Computed values

With HSE06+D3(BJ), we obtain for Pt4Se5Te5Ti (P3m1, #156) a maximum site-projected spin moment of 0.141 Bohr magnetons.
With HSE06 hybrid DFT, we obtain for a (100)-oriented film of intermetallic SrScHfPt2 (about 9 Å thick, with Ni for the outermost Pt) a maximum site-projected spin moment of 0.285 Bohr magnetons.
With r2SCAN meta-GGA, we obtain for Ta(Mg) (site 1 of 2) in Mg2O4Si (P-3m1, #164) (1 in 8) (remark: doubtful: two programs disagree under PBEsol) a maximum site-projected spin moment of 1.597 Bohr magnetons.
Calculations on the (110) surface of K2NaCrF6 (Fm-3m) (8.8 Å film) with HISS yield a maximum site-projected spin moment of 2.583 Bohr magnetons.
With HSE06 hybrid DFT, we obtain for Cu4FeSSe3 (Cm, #8) a maximum site-projected spin moment of 3.555 Bohr magnetons.
With HSE06 hybrid DFT, we obtain for the (10-10) facet of gadolinium lanthanum oxide (GdLa2O3) (P-3m1, #164) (9.2 Å film) (remark: doubtful: the result may have an error that comes from the set-up or the analysis) a maximum site-projected spin moment of 6.997 Bohr magnetons.
Calculations on the (001) facet of vanadium aluminum fluoride (VAlF5) (Immm, #71) (7.6 Å film) with HSE06 hybrid DFT yield a maximum site-projected spin moment of 2.380 Bohr magnetons.
With r2SCAN meta-GGA, we obtain for an ultrathin sheet of manganese palladium oxide (MnPd2O6) (P-31m, #162) (1 layer) a maximum site-projected spin moment of 2.874 Bohr magnetons.
Calculations on the (0001) facet of americium chloride (AmCl3) (P6_3/m, #176) (4.1 Å film) with HSE06+SOC yield a maximum site-projected spin moment of 5.374 Bohr magnetons and a magnitude of the largest atomic orbital magnetic moment of 2.259 Bohr magnetons.
With HSE06 hybrid DFT, we obtain for scheelite GdNbO4 a maximum site-projected spin moment of 6.946 Bohr magnetons.
Calculations on the (11-20) facet of sodium samarium telluride (NaSmTe2) (R-3m, #166) (4.5 Å film) with r2SCAN meta-GGA yield a maximum site-projected spin moment of 5.404 Bohr magnetons.
Calculations on H(i)^0 in intermetallic GdAgCu4 (F-43m, #216) (24-atom cell) with HSE12s (remark: doubtful: the result may have an error that comes from the set-up or the analysis) yield a maximum site-projected spin moment of 7.130 Bohr magnetons.
Calculations on EuKNaNbO5 (P4/nmm, #129) with GAM yield a maximum site-projected spin moment of 6.277 Bohr magnetons.
Calculations on silver copper fluoride (AgCu4F8) (C2/m, #12) with r2SCAN meta-GGA yield a maximum site-projected spin moment of 0.625 Bohr magnetons.
Calculations on the (010) surface of Sr2CeIrO6 (P21/c) (5.8 Å film) with HISS yield a maximum site-projected spin moment of 0.470 Bohr magnetons.
Calculations on O2TeU2 (I4/mmm, #139) with HSE06 hybrid DFT yield a maximum site-projected spin moment of 2.115 Bohr magnetons.
Calculations on the (010) surface of NiV2O6 (Amm2) (5.3 Å film) with HSEsol yield a maximum site-projected spin moment of 1.642 Bohr magnetons.
Calculations on erbium silver telluride (ErAgTe2) (P-42_1m, #113) with HSE06 hybrid DFT yield a maximum site-projected spin moment of 2.956 Bohr magnetons.
With r2SCAN meta-GGA, we obtain for the (100) facet of Li2MnO6Te (C2, #5) (9.5 Å film) a maximum site-projected spin moment of 2.610 Bohr magnetons.
With HISS, we obtain for the (001) facet of lacunar spinel GeSe8V4 (15.1 Å film) a maximum site-projected spin moment of 2.090 Bohr magnetons.
Calculations on barium hafnium iron oxide (Ba2HfFeO6) (Fm-3m, #225) with HISS yield a maximum site-projected spin moment of 3.889 Bohr magnetons.
Calculations on v(H)^0 (site 3 of 3) in H3NaO2 (Pbca, #61) (48-atom cell) with r2SCAN+D3(BJ) (remark: doubtful: differences from other cells or methods may come from unequal k-meshes, smearings or other settings) yield a maximum site-projected spin moment of 0.273 Bohr magnetons.
With r2SCAN meta-GGA, we obtain for gadolinium telluride (Gd2Te3) (Pnma, #62) a maximum site-projected spin moment of 7.080 Bohr magnetons.
Calculations on BaCuO7Si2Sr (P2_1, #4) with r2SCAN-L yield a maximum site-projected spin moment of 0.658 Bohr magnetons.
Calculations on an ultrathin sheet of GeI6Mn2 (P-31m, #162) (1 layer) with DFT-LDA (remark: not the ground state) yield a maximum site-projected spin moment of 4.290 Bohr magnetons.
Calculations on FO31Si4Zr12 (Cm, #8) with r2SCAN meta-GGA yield a maximum site-projected spin moment of 0.377 Bohr magnetons.
With optB86b-vdW, we obtain for Si(As) in AsCs2PSr2 (P4mm, #99) (25% Si) (remark: doubtful: differences from other cells or methods may come from unequal k-meshes, smearings or other settings) a maximum site-projected spin moment of 0.170 Bohr magnetons.
With HSE06 hybrid DFT, we obtain for the (11-20) facet of lithium cerium copper phosphide (LiCeCu2P2) (P-3m1, #164) (4.0 Å film) a maximum site-projected spin moment of 0.966 Bohr magnetons.
With r2SCAN+rVV10, we obtain for manganese gallium sulfide (Mn2Ga2S5) (P-3m1, #164) (remark: not the ground state) a maximum site-projected spin moment of 4.474 Bohr magnetons.
Calculations on the (11-20) surface of MgLa2MnO6 (R-3) (11.0 Å film) with r2SCAN meta-GGA (remark: doubtful: the result may have an error that comes from the set-up or the analysis) yield a maximum site-projected spin moment of 2.579 Bohr magnetons.
With HSE06 hybrid DFT, we obtain for the (010) facet of Cl3FK2V (Immm, #71) (12.2 Å film) (remark: not the ground state) a maximum site-projected spin moment of 2.425 Bohr magnetons.
Calculations on CmO2 (Fm-3m) with PBEsol+SOC yield a maximum site-projected spin moment of 5.683 Bohr magnetons and a magnitude of the largest atomic orbital magnetic moment of 0.568 Bohr magnetons.